1. α-cristobalite SiO2(101) with 4.9 single silanols per nm², band of the Si-O stretch of OH bonded to Si (mixed with the bend of OH bonded to Si; motion of the slab's own bonds; 4 modes per cell) at the reacting site before the step O-H* + GaMe3 → O-GaMe2* + CH4, 1.6 nm² cell: rev-vdW-DF2 (remark: not checked against measurements) integrated IR absorption intensity per cell, polarised along the surface normal 320 km/mol
2. oxygen vacancy in amorphous InGaZnO4, 168-atom model no. 2, E_F = E_CBM, chemical potential from ½O2: HISS (remark: a learned potential made the glass; not checked against measurements) E_form (q = +2, most stable site) 3.37 eV, E_form (q = 0, most stable site) 3.19 eV
3. bare Al(111), surface Al atom (bonded to 9 Al, and to C of the adsorbate; 0.1 Å above the adsorbate-free surface's top heavy atom) beside intact adsorbed CO, coverage 0.91 per nm²: r2SCAN on r2SCAN+rVV10 geometries ground-state q_Bader(Al) 0.60 e, atoms-in-molecules (AIM) charge on Al with the core vacancy present and its charge counted -0.71 e
4. amorphous Ga2O3, O atom (bonded to 3 Ga; 3.11 Å from the defect) at an O vacancy (charge +2; the missing O was bonded to 3 Ga; nearest metals Ga at 2.1 Å, Ga at 2.4 Å, Ga at 3.0 Å, Ga at 3.2 Å and Ga at 3.5 Å): r2SCAN (remark: such values missed their lab check; a learned potential made the glass; the structure isn't a minimum in HSE06; includes a lasting rearrangement of the glass) C_Q(¹⁷O) 5.85 MHz, asymmetry parameter η of the electric field gradient tensor 0.59
5. cluster of 2 Ir atoms on Si(110) terminated by a single H on each top Si atom, lowest-energy configuration found, surface reaction allowed: HSE06+D3(BJ)//r2SCAN+rVV10 (remark: the same calculation in r2SCAN+rVV10 missed its lab check; it reacts with the surface, and a lower structure may well be missing) E_b = [n E_adatom/slab − E_cluster/slab − (n − 1) E_slab]/n 0.90 eV, E_bind per atom, free-atom reference (positive = stable) 6.03 eV
6. TiAlN2 (I41/amd), Li migration by the interstitial mechanism, an ordered alloy: PBEsol on r2SCAN geometries (remark: not checked against measurements) migration energy along [001] 0.93 eV, 3D migration barrier 1.38 eV, dissolution energy of Li at the rate-limiting saddle point (reference: bulk lithium) 5.22 eV
7. Ce-substituted Pca2₁ Hf0.5Zr0.5O2, 6.25% of cation sites, (001)-oriented film at +1% epitaxial strain, biaxial, one Hf15Zr15Ce2O64 special quasirandom structure, uniform switching through the t-phase: r2SCAN (remark: not checked against measurements; the tetragonal structure is no minimum here, so the path may pass by others) transition-state energy for polarization switching, relative to the initial polar state 53.4 meV per formula unit, energy of the switched state relative to the initial state, with the dopant sites unchanged 2.9 meV per formula unit, spontaneous polarization P_s (half the switched charge along c) 45.4 μC/cm2
8. dimerized Ge(100)-(2×1) with one terminal Ge-H bond per dimer atom, etch step (*Ge)GeF3 + H2O(g) → *GeH + GeF3(OH)(g) (H2O breaking the last Ge-Ge back bond; once the site has reacted with 2 HF), simulation cell of 1.28 nm²: r2SCAN+rVV10 out-of-plane dipole change per cell at the transition state (relative to the surface before reaction, positive outwards) 0.09 e Å, Hirshfeld partial charge on the reacting oxygen in the transition state -0.21 e, Hirshfeld partial charge on the reacting hydrogen in the transition state 0.02 e
9. Mo(110) (clean surface), MoOCl4 adsorbed on a full inhibitor layer of 3-hexyne (bound by hexyne → C6H9* + ½ H2; 3.3 per nm²), 10 Pa gas pressure, 1.54 nm² cell: transition-state theory on rev-vdW-DF2//r2SCAN+rVV10 (remark: not checked against measurements; the adsorbed precursor is ionized, so this holds only at about one per cell; with estimated vibrations) log₁₀ of the equilibrium fractional surface coverage of the undissociated molecule at 400 °C, reactions excluded -1.8
10. (La,Ce):ZrO2, tetragonal P42/nmc, 12.5% La plus 6.25% Ce cation-site substitution with compensating vacancies on 3.12% of O sites, fully relaxed, single Zr26La4Ce2O62 SQS: LDA (remark: not checked against measurements; the tetragonal cell is distorted, and is tetragonal only on average) average high-frequency dielectric constant ε_∞ 5.61
11. NH2NH on Ru(0001) in the presence of preadsorbed acac (2.5 ligands/nm²), 1.59 nm² cell, acac: acetylacetonate: rev-vdW-DF2 total net Bader charge summed over the adsorbate atoms -0.20 e, Δφ on adsorption -0.43 eV, highest harmonic vibrational frequency of the adsorbate 3290 1/cm
12. the reaction Rh(C2H4)2(Cp)* + O* → Rh(cyclo[CCHCHCHCH])(C2H4)2* + OH* on Rh(111) precovered with 5.1 O per nm², 1.57 nm² cell: r2SCAN+rVV10//rev-vdW-DF2 (remark: the same calculation in rev-vdW-DF2 missed its lab check on clean surfaces' barriers; the slab's lower magnetic state isn't used; the clean surface's cell may differ in width) coverage-induced shift of the transition-state energy from its clean-surface value, both relative to the gas phase 0.59 eV
13. intermediate in the aqueous oxidation of the Si-C bond of SiF3-CH3 (a cluster model of a low-k organosilicate) by H2SO5, 3 further explicit waters, etchant at 1 mol/L, its parts already together, multistep oxidation; at this point: adduct: ωB97M-V/SMD//B3LYP-D4 Si–C(leaving group) Wiberg bond index 0.80, IAO charge on the central Si atom 1.89 e, charge of the departing C atom in the intrinsic atomic orbital basis -0.93 e, WBI(Si–O, new bond) 0.62
14. hydroxylated α-Al2O3(0001), with 15.3 bridging OH per nm², after adsorbing 2.9 HF per nm², removal of one surface atom as AlF3(g), 1.37 nm² cell: HSE06//r2SCAN+rVV10 (remark: not checked against measurements; a rebuilt layer, which a real surface needn't reach; an upper bound) E_rem, lowest value among the sites found, any ligands sourced from the surface 6.96 eV
15. the gas-phase reaction Ru(EtCp)(dmpd) + Si(OH)(NH2)3 → Ru(OSi(NH2)3)(EtCp) + Hdmpd, second reactant: a molecular model of a silanol on nitride; surface modeled: silicon nitride; Hdmpd: 2,4-dimethyl-1,3-pentadiene, dmpd: 2,4-dimethylpentadienyl: transition-state theory with Eckart tunneling on PBE0-D3(BJ)//ωB97X-D3(BJ) (remark: not checked against measurements; part of the path wasn't followed, so the barrier may be higher) log10 k_HPL at 100 °C (k in cm³/molecule/s) -26.6, log10 k_HPL at 200 °C (k in cm³/molecule/s) -24.5, log10 k_HPL at 300 °C (k in cm³/molecule/s) -23.1, log10 k_HPL at 400 °C (k in cm³/molecule/s) -22.1
16. reaction Ir(MeCp)(chd)(g) + 9/2 CH3CH2OH(g) → Ir(s) + 9/2 CH3CHO(g) + 6 C2H4(g), chd: 1,3-cyclohexadiene: ωB97M(2) with measured sublimation enthalpies (remark: the same calculation in ωB97M-V missed its lab check) 298 K reaction enthalpy 5.19 eV
17. CsCl-type RhAl(110) + 1 adsorbed Cl atom per cell, surface cell area 100 Å²: LAK + Boltzmann transport (remark: the same calculation in r2SCAN missed its lab check on pure metals; a wider cell would probably scatter more) drift-momentum loss fraction 1 − p on electron scattering (specular = 0) 0.175, surface-scattering contribution to the resistivity–thickness product per surface, thick-film limit, averaged over current directions 5.12 μΩ cm nm, surface-scattering contribution to the resistivity–thickness product per surface, thick-film limit, current along [001] 4.30 μΩ cm nm, surface-scattering contribution to the resistivity–thickness product per surface, thick-film limit, current along [1-10] 6.16 μΩ cm nm, defect cross-section for diffuse scattering 7.5 Å², resistivity-thickness product increment from surface defects, per unit areal density (1 nm⁻²), referenced to the clean surface 2.21 μΩ cm nm
18. Al/Ir-terminated IrAl(110) with adsorbed CO2: rev-vdW-DF2 shortest interfacial O–Al bond, adsorbate O to surface Al 1.88 Å, shortest interfacial C–Ir bond, adsorbate C to surface Ir 2.04 Å, shortest interfacial C–Al bond, adsorbate C to surface Al 2.35 Å, intramolecular O–C bond length of the adsorbed species 1.30 Å
19. PtSi (Pnma), interstitial Cl: RPBE + defect scattering theory (remark: not checked against measurements; the crystal distorts easily, so it may depend on the cell; a host atom left its site as it relaxed) isotropic average of the dilute-limit defect resistivity per at.% 48.7 μΩ cm per at.%
20. gaseous NiMe2⁺, cation of: dimethylnickel: ωB97M-V//ωB97X-D3(BJ) multiplicity of the electronic ground state 2
21. bilayer of a-Al2O3 on top of a-InGa3Zn2O8, In atom (bonded to 6 O at 2.13 to 2.30 Å; 1.2 Å into the amorphous InGa3Zn2O8 from the interface) in a stack: HSE06 (remark: one small model of the interface) ground-state IAO charge of In 1.22 e
22. W (Im-3m), free-standing 1.19 nm thick (111) film, 13 atomic layers: r2SCAN electronic density of states at the Fermi energy, N(E_F) 0.550 states/(eV atom)
23. the gas-phase dissociative electron attachment e⁻ + Zn(GeH3)Cl → Zn(GeH3) + Cl⁻: ωB97M-V//ωB97X-D3(BJ) (remark: not checked against measurements) thermochemical threshold at 0 K 0.96 eV
24. gaseous ReOF2, name: difluorooxorhenium: B2GP-PLYP-D3(BJ)//ωB97X-D3(BJ) (remark: not checked against measurements; a ground state's spin is unsure; spin-contaminated) vertical photodetachment energy of the anion 2.49 eV
25. surface decomposition of CH2OH* to HCHO* + H* on the Al termination of θ-CuAl2(001): rev-vdW-DF2 (remark: not checked against measurements) reaction energy for separately adsorbed reactants and products -1.07 eV
26. bare Au(111), ordered monolayer of the phosphonic acid C4H11O3P (R-PO(OH)2 → RPO3H* + ½ H2, R = butyl), 3.92 molecules per nm², 2 per cell: optB88-vdW on rev-vdW-DF2 geometries (remark: not checked against measurements; without the herringbone reconstruction) energy change per molecule on reaction of the gas with the uncoated surface (negative if energy is released) -0.88 eV
27. gas-phase dissociative ionization e⁻ + ZnMe(SH) → Zn(SH)⁺ + CH3 + 2 e⁻: B2GP-PLYP-D3(BJ)//ωB97X-D3(BJ) (remark: not checked against measurements) thermochemical threshold at 0 K 11.19 eV
28. clean (100) surface of TiN, F atom (bonded to Mo, and to Ti of the surface; one of 4 alike) of intact adsorbed MoF6, 0.86 nm⁻² coverage: RPBE ΔSCF on r2SCAN+rVV10 geometries (remark: not checked against measurements) BE(F 1s) + Φ(adsorbate-free surface) − BE(F 1s, F bonded to Mo in MoF6 gas) -5.88 eV
29. SiO2 on (001)-oriented Si, Si dangling bond (backed by three Si, a centre of the Pb family) near the interface, d_int = 1.0 Å (in Si, from interface #1): HSE06 (remark: one site in one model; one charge is only metastable; this method failed its lab check) E_t − E_v (+1/0), Si -0.31 eV, trap depth below the Si conduction band, +1/0 transition 1.44 eV, (+1/0) charge transition level above the a-SiO2 VBM 3.29 eV, trap level (+1/0) below E_C of a-SiO2 4.18 eV
30. an isolated pair of neutral Be and Sr atoms, lowest electronic state found, relative to the separate atoms: scalar-relativistic PBE0 (remark: not checked against measurements) E_int at R = 0.35 Å 960.2 eV, E_int at R = 0.4 Å 691.4 eV, E_int at R = 0.45 Å 505.9 eV, E_int at R = 0.5 Å 377.9 eV, E_int at R = 0.6 Å 224.9 eV, E_int at R = 0.7 Å 143.4 eV
31. wurtzite GaN co-doped with Li (8.33% of cation sites) and Ta (8.33% of cation sites), fully relaxed, single Ga40Li4Ta4N48 SQS: r2SCAN+rVV10 (remark: not checked against measurements) c-axis longitudinal speed of sound under open-circuit conditions 6.85 km s⁻¹
32. [MoO3F(OH)(H2O)]²⁻ + HF ⇌ [MoO3F2(H2O)]²⁻ + H2O in water: PBE0-D3(BJ)/SMD//B3LYP-D4 with 12 explicit outer waters (remark: not checked against measurements, and ωB97M-V/SMD's mean absolute error on binding constants is 1.8 log units) log_10 K (25 °C) 6.3